Computed values

| Compound | Space group | Case | Method | Result |
|---|---|---|---|---|
| NbTa5IrPt | Pmm2 | on the lattice of NbMo5IrPt | TPSS | density of states within about 0.2 eV of the Fermi level 0.656 states/eV per atom |
| cubic Laves phase ZrMo2 | - | +0.8% biaxial strain in the (001) plane | r2SCAN | density of states within about 0.2 eV of the Fermi level 0.519 states/eV per atom; energy relative to the unstrained cell 1.822 meV/atom; mean in-plane stress, positive in tension 1.903 GPa |
| LiAgGa2 | Fm-3m | on the lattice of LiPdGa2 | vdW-DF2 | density of states within about 0.2 eV of the Fermi level 0.317 states/eV per atom; mean Fermi velocity 12.07 10⁵ m/s |
| WNbS4 | P-6m2 | - | rev-vdW-DF2 | theoretical band gap 0.00 eV |